DFT results

orthorhombic PtHfSi<sub>2</sub>(010) (space group Pmc2<sub>1</sub>, #26), t<sub>film</sub> = 20.4 Å | PBEsol | surface energy: 2.67 J/m2
hcp copper(10-10) (space group P6<sub>3</sub>/mmc, #194), t<sub>film</sub> = 8.7 Å | PBEsol | surface energy: 1.68 J/m2; vs expt.: Cu (fcc, Fm-3m): mean surface energy 1.7 J/m²
rhombohedral In<sub>4</sub>NAs<sub>3</sub>(11-20) (space group R3m, #160), t<sub>film</sub> = 4.1 Å | r²SCAN (remark: doubtful: it includes the strain energy of another functional's geometry) | surface energy: 0.33 J/m2
fcc iridium(110), t<sub>film</sub> = 16.3 Å | r2SCAN+rVV10 (remark: doubtful: it includes the strain energy of another functional's geometry) | surface energy: 3.48 J/m2
tetragonal platinum dibismuthide (PtBi<sub>2</sub>) (space group I4/mmm, #139), (100) surface plane, t<sub>film</sub> = 8.5 Å | PBE | surface energy: 0.57 J/m2
Co2GeSi (space group P21), (001) surface, 9.0 Å film | PBE (remark: doubtful: it includes the strain energy of another functional's geometry) | surface energy: 1.78 J/m2
trigonal Hg<sub>2</sub>Cd<sub>2</sub>S<sub>3</sub>Se(11-20) (space group P3m1, #156), t<sub>film</sub> = 4.3 Å | CHGNet 0.3.0 (machine-learned potential) | surface energy: 0.10 J/m2
trigonal AlTi<sub>3</sub>N<sub>4</sub>(11-20) (space group P3m1, #156), t<sub>film</sub> = 6.4 Å | PBEsol | surface energy: 1.77 J/m2
CoNi2Si6 (space group Immm), (001) surface, 11.3 Å film | PET-OMat-S (machine-learned potential) | surface energy: 1.31 J/m2
zinc blende cadmium selenide(110) (space group F-43m, #216), t<sub>film</sub> = 17.2 Å | LDA (remark: doubtful: it includes the strain energy of another functional's geometry) | surface energy: 0.43 J/m2
tetragonal hafnium titanate (HfTiO<sub>4</sub>) (space group P-42<sub>1</sub>m, #113), (100) surface plane, t<sub>film</sub> = 9.4 Å | MACE-MPA-0 (machine-learned potential) | surface energy: 0.79 J/m2
Ti (space group P6/mmm), (0001) surface, 12.1 Å film | PBE | surface energy: 1.86 J/m2; vs expt.: Ti (P63/mmc): mean surface energy 1.7 J/m²
monoclinic PdCoGe<sub>2</sub>(100) (space group P2<sub>1</sub>, #4), t<sub>film</sub> = 9.5 Å | SevenNet-l3i5 (machine-learned potential) | surface energy: 0.83 J/m2
body-centered cubic tungsten(111), t<sub>film</sub> = 3.6 Å | LDA (VWN) (remark: doubtful: it includes the strain energy of another functional's geometry) | surface energy: 3.95 J/m2; vs expt.: W (Im-3m): mean surface energy 2.8 J/m² (crystal-vapor)
rock salt tantalum monocarbide(001), t<sub>film</sub> = 11.1 Å | PBEsol | surface energy: 1.84 J/m2; vs expt.: TaC (phase not stated): mean surface energy 1.29 J/m² (1373 K)
KCaCO3F (space group P-6m2), (11-20) surface, 5.2 Å film | LDA (remark: doubtful: it includes the strain energy of another functional's geometry) | surface energy: 0.55 J/m2